According to r²SCAN, PbSi2Ge2 (space group Cm) (on the lattice of SnSi2Ge2) has a mean distance to the nearest neighbour of 2.425 Å and a mean distance from the Pb site to its 4 nearest neighbours of 2.641 Å.